First-principles data

Formula  Space group  Case  Method  Remark  Result
amorphous AlF₃ model  -  ligand transfer F* + Hacac → acac* + HF, which hands acac to a top Al atom (originally bonded to 5 F), 1.39 nm² slab cell  RPBE//r2SCAN+rVV10  r2SCAN+rVV10 missed its lab check on barriers; a higher saddle may lie on the way; a lower path may exist; one site of one small amorphous model; the barrier may be largely the molecule's release from another site; the product has a lower form  Ea,overall (largest rise from any state to a later one, incl. desorption) 1.84 eV
copper  Fm3̄m  molybdenum atoms randomly occupying copper lattice sites, 2.9 for every 100 sites of the host lattice, starting from ferromagnetic order  GGA-PBEsol  relaxed without spin  minimum Mo–Mo nearest-neighbor distance 2.27 Å; shortest Mo–Cu distance 2.50 Å; minimum Cu–Cu nearest-neighbor distance 2.42 Å
α-In₂Se₃-type In₂S₃ bilayer with AcBbA BcCaB stacking and the fourfold-coordinated cations of both layers next to the interface  -  vertical pressure Pz = 8 GPa, site labels in bottom-up order, uppercase anions  HSE06 on r2SCAN+rVV10 geometries  not checked against measurements; a layer's own planes slip at some shifts, so it may keep its form only by symmetry  difference in mean electrostatic potential at the atomic sites (upper layer minus lower) 76.3 mV
the reaction O2* → 2 O* on Rh(211) precovered with 1.7 hfac per nm²  -  1.78 nm² cell, hfac: hexafluoroacetylacetonate  RPBE//rev-vdW-DF2  the layer has a lower arrangement that the search missed; the search may have missed a lower arrangement of the layer; any barrier to entering the layer is left out  transition-state energy referenced to the vapor-phase reactant -1.03 eV
near-interface N_O plus F in an a-Al₂O₃/a-InGaZnO₄ stack  -  2.5 Å from interface 1 on the amorphous InGaZnO₄ side  HSE  one site in one model; one charge is only metastable; the glass itself may hold the carrier; includes a wider rearrangement of the stack; this method missed its lab check  defect level (+3/+2) above EV of a-InGaZnO₄ 2.87 eV
loss of one H atom from adsorbed CH₃CH₂CH₂ to the Pt(111) surface, leaving CH₃CHCH₂* and H*  -  -  rev-vdW-DF2  not checked against measurements  reaction energy relative to isolated adsorbed species, without coadsorbate interactions -0.37 eV
cassiterite (tin(IV) oxide)  -  F_O-Zn_Sn complex, minimum-energy configuration at every charge state  r²SCAN  not checked against measurements  ΔV_rel (q = -1, EF = EV) 1.4 Å³; V_rel (q = -1, EF = CBM) -7.2 Å³; slope of defect formation energy vs. (001) biaxial tensile strain, charge state -1, Fermi level at VBM -37 meV/%; rate of change of formation energy with axial tensile strain, stress applied along [100] only, charge -1, electron chemical potential at the valence band maximum -7 meV/%
orthorhombic diantimony triselenide  Pnma  Cuᵢ, atoms exchanged with reservoirs of the pure elements  HSE  a lower state may be missing; not checked against measurements  energy of defect formation with the Fermi level at the gap centre 0.02 eV; favored charge state for the Fermi level at the gap center 1 e; formation energy in the +3 charge state with the Fermi level at the valence band maximum -0.96 eV; formation energy in the +1 charge state with the Fermi level at the valence band maximum -0.70 eV; formation energy in the -1 charge state with the Fermi level at the valence band maximum 1.71 eV
amorphous InGaZnO₄ with a surface OH density of 6.9 nm⁻²  -  C atom (in C8H20N2OTa; bonded to 3 H and C; one of 5 alike) of the adsorbed product of the step O-Ta(NtBu)(NEt2)2* + H2O → O-Ta(NtBu)(NEt2)(OH)* + HNEt2 (earlier: Ta(NtBu)(NEt2)3 binds at O-H and loses NEt2 as HNEt2), 0.86 nm⁻² coverage  HSE06 ΔSCF on r2SCAN+rVV10 geometries  its lab check passed, but had no case like this; one small patch, and a learned potential made the glass; the surface is metastable, as it has a lower form; the product may have lower forms  C 1s BE (vs. E_vac of the adsorbate-free surface, one-point calibration to experiment) 289.08 eV
elemental silicon  -  S_Si-Se_Si complex, +1 charge state, S = 1/2, near-C3v symmetry  PBEsol on HSE06 geometries  probably depends on the cell's size; sensitive to the k-mesh  total net spin on sulfur atoms 0.02 electrons; total net spin on selenium atoms 0.02 electrons; total net spin on silicon atoms 0.96 electrons
amorphous multicomponent oxide with In, Ga and Zn cations in a mole ratio of 2:1:3  -  O atom (bonded to 1 In, 1 Ga and 1 Zn; 3.04 Å from the defect) at an O vacancy (charge +2; the missing O was bonded to 2 Ga and 2 Zn; nearest metals Ga at 2.1 Å, Zn at 2.2 Å, Zn at 2.4 Å, Ga at 2.4 Å and Zn at 3.2 Å)  HSE06 on r2SCAN geometries  such values missed their lab check; a learned potential made the glass  ¹⁷O quadrupolar coupling constant C_Q 5.59 MHz
a bilayer of GaSe-type GaInSe2 (Se-Ga-In-Se from the bottom) on GaSe-type GaInSe2 (Se-In-Ga-Se from the bottom) in AbbA BccB stacking  -  sites lettered from the bottom, anions in capitals  rev-vdW-DF2  not checked against measurements; sensitive to the choice of valence shells  van der Waals gap (distance between facing atomic planes) 3.129 Å
gas-phase conversion of GaF₃ to Ga(CH₃O)F₂ via protonolysis by CH₃OH with release of HF  -  -  ωB97M-V//ωB97X-D3(BJ)  -  Gibbs free energy of reaction at 100 °C and 1 bar 20.5 kJ mol⁻¹; Gibbs free energy of reaction at 200 °C and 1 bar 21.4 kJ mol⁻¹; Gibbs free energy of reaction at 300 °C and 1 bar 22.3 kJ mol⁻¹; Gibbs free energy of reaction at 400 °C and 1 bar 23.2 kJ mol⁻¹
rutile GeO₂ (P42/mnm) doped with Zr on 4.17% of the Ge sites (1.5×10²¹ cm⁻³)  -  periodic dopants in the neutral charge state, lattice vectors of the r2SCAN-relaxed undoped host, spin-orbit effects omitted  r²SCAN  not checked against measurements  conduction electron group velocity as a fraction of the undoped band's at the filling level for one electron per dopant atom, corrected for folding by the dopant superlattice 0.92; unfolded CB spectral weight at EF assuming 1 e⁻ per dopant 91 %; site-projected CB weight on Zr (at the filling level for 1 electron/dopant) 1.9 %; conduction-band character from the original atom on the dopant site before substitution, at the one-electron-per-dopant Fermi level 2.3 %
aluminium nitride  -  Ca_Al-Hᵢ complex, μ_tot(q = 0) = 0 μB, μ_tot(q = -1) = 1 μB, q = -1 in a metastable atomic configuration  HSE  one charge is never the lowest (negative U)  (0/-) CTL above the VBM 5.54 eV; (0/-) CTL below the CBM 0.05 eV
bond cleavage in N₂H₄* to yield NH₂NH* and H* on Ir(111) with an acetylacetonate adlayer of 1.9 ligands nm⁻²  -  1.61 nm² cell, acac: acetylacetonate  RPBE//rev-vdW-DF2  any barrier to entering the layer is left out  transition-state energy referenced to the vapor-phase reactant 0.25 eV
amorphous In-Ga-Zn oxide (In:Ga:Zn = 3:2:1)  -  O atom (bonded to 1 In and 2 Ga; 3.30 Å from the defect) at an O vacancy (charge 0; the missing O was bonded to 3 In and 1 Zn; nearest metals In at 1.9 Å, Zn at 1.9 Å, In at 2.1 Å, In at 3.2 Å and Zn at 3.5 Å)  LAK on r2SCAN geometries  such values missed their lab check; a learned potential made the glass; it may ionize in a larger cell  ¹⁷O quadrupolar coupling constant C_Q 5.90 MHz
gas-phase dissociation HfCp(NMe2)3⁺ → HfCp(NMe2)2 + NMe2⁺ (rearranged)  -  -  ωB97M-V//ωB97X-D3(BJ)  not checked against measurements  0 K dissociation energy 2.92 eV
gas-phase ligand-exchange reaction SnCl₂ + BBr₃ → SnBrCl + BBr₂Cl  -  -  ωB97X-D3(BJ)  -  S(TS) − ΣS(isolated starting reactants) at 298 K and 1 bar for step 2 of 2 on the singlet path -167.3 J/(mol K); zero-point energy contribution to the transition-state enthalpy relative to the separated reactants (singlet pathway, step 2 of 2) 1.0 kJ mol⁻¹
near-interface trivalent silicon (two Si back bonds, one O back bond), Al₂O₃ on Si(001)  -  0.6 Å into the Si from interface 2, the lower (001) face of Si against Al2O3, total charge 0, reaction: Si-H + H′2 → Si-H′ + HH′  RPBE  one path at one site in one model; the same calculation in HSE06 missed its lab check  forward activation energy 1.80 eV; reverse energy barrier 1.84 eV; reaction energy, ΔE -0.04 eV
Nb₄N₃  I4/mmm  Ni diffusion by exchange with a vacancy, substitutional on the Nb site, paired with a Nb vacancy, chemical potentials limited by the elemental phases or spontaneous vacancy formation, competing compounds neglected  r²SCAN  this method missed its lab check; a lower path may be missing; diffusion in real samples may be far faster  activation energy for diffusion including vacancy formation in the niobium-rich limit 4.83 eV; activation energy for diffusion including vacancy formation in the nitrogen-rich limit 3.20 eV
amorphous In-Zn-O with In:Zn = 1:5  -  Zn atom (bonded to 4 O; to 3 O without the defect; 3.90 Å from the defect) at an O vacancy holding one H (charge +1; as H on metal; the missing O was bonded to 1 In and 3 Zn; nearest metals In at 2.0 Å, Zn at 2.1 Å, Zn at 2.3 Å, Zn at 3.1 Å and Zn at 3.2 Å)  HSE06 on r2SCAN geometries  such values missed their lab check; a learned potential made the glass  C_Q(⁶⁷Zn) 32.4 MHz
magnesium monoxide  -  N_O, net spin moment: 2 μB for charge +1, 1 μB for charge 0  HISS + one-dimensional multiphonon theory with HSE06 coupling  from an extrapolated curve; such values missed their lab check badly, and real capture can be far faster  hole trapping cross-section at room temperature, direct multiphonon mechanism, trap charge 0 before capture 7.9e-15 cm²
hafnium zirconate  Pc  Al_Zr-Hᵢ complex, polar orthorhombic phase, Hf and Zr in alternate (001) planes, charge -1, spin 1/2, about C1 symmetry, nucleus: Al with 6 O at 1.88 to 2.04 Å, part of the defect, 3.91 Å from the atom with the most spin  DD-PBE0 on HSE06 geometries  this charge is never the stable one  quadrupole coupling constant CQ(²⁷Al) 3.17 MHz; local spin population from Voronoi analysis 0.000 electrons
amorphous In2O3  -  mean spectrum of 8 random O atoms, defect-free, quenched sample 7, 1 eV broadening, energy scale calibrated to ZnO's measured peak  LAK with a full core hole on r2SCAN geometries  not checked against measurements; a learned potential made the glass  peak absorption cross section at the oxygen K edge (1st peak out of 2) 0.99 Mb; peak absorption cross section at the oxygen K edge (2nd peak out of 2) 0.69 Mb
a Ge dangling bond (backed by three O) with added Br near the interface of GeO2 on Ge(001)  -  3.6 Å into the amorphous GeO2 from interface 2  r²SCAN  one site in one model; a nearby site is lower; a lower state of another sort isn't counted; the site was built around H, so may be tight; a lower structure may be missing; not checked against measurements  passivation energy relative to Br₂ molecules (negative if exothermic) with the Fermi level at Ge midgap -1.61 eV; passivation reaction energy ΔEr (products minus reactants, HBr source, 1/2 H₂ by-product, EF at mid-gap of Ge) -1.08 eV
gas-phase dissociative ionization e⁻ + IrCp(CO)(thf) → Ir(CO)(thf)⁺ + Cp + 2 e⁻  -  thf: tetrahydrofuran  r2SCAN-D4//ωB97X-D3(BJ)  not checked against measurements  thermochemical threshold at 0 K 10.07 eV
diamond (carbon)  -  N_C-Hᵢ complex, net spin moment: 1 μB for charge +1, 0 μB for charge 0  HSE  -  (+/0) CTL above the VBM 0.82 eV; (+/0) CTL below the CBM 4.48 eV
lithium metatantalate  R3c  structure type LiNbO₃, equal biaxial tensile strain parallel to (0001), stress-free along the normal  r²SCAN  the structure may change to another form before the highest stress; past the first instability in r2SCAN  stored elastic energy when biaxially strained by 23% 514.1 meV/atom; stored elastic energy when biaxially strained by 23.5% 534.1 meV/atom; stored elastic energy when biaxially strained by 24% 550.3 meV/atom
clean GaAs(110) surface  -  neutral Cd atom on Ga's site, in-plane supercell area 1.35 nm²  r2SCAN+rVV10  -  mean bond distance from Cd in the top atomic layer to neighbouring host atoms 2.58 Å; average Cd–host bond length for Cd in the second atomic layer 2.64 Å; avg. Cd-host bond length (Cd in atomic layer 3) 2.58 Å; average cadmium–host bond distance in the fourth atomic layer 2.57 Å; mean Cd-host bond distance (Cd in the 6th atomic layer) 2.57 Å
V_N carrying 2 extra H atoms near the Al₂SiO₅/GaN(0001) heterointerface  -  1.5 Å deep in GaN, interface 1, Ga-face (0001) GaN/Al₂SiO₅  HSE  one site in one model; a metastable level; includes a wider rearrangement of the stack; its depth differs with its charge; this method missed its lab check  +2/+1 trap level above the GaN valence band edge 1.11 eV
one Sr atom on a substrate-free 1H-MoTe₂ single layer with an isolated Te vacancy in the upper atomic plane of Te  -  -  RPBE on r2SCAN+rVV10 geometries  the same calculation in r2SCAN+rVV10 missed its lab check  Eb at the lowest-energy site, relative to the free atom (positive = bound) 2.77 eV; transition-state energy relative to the isolated atom, for passage through the sheet 1.75 eV; most favourable site energy, adatom on the perfect sheet taken as zero -2.35 eV; energy of the penetration transition state referenced to the adatom on the pristine sheet 2.17 eV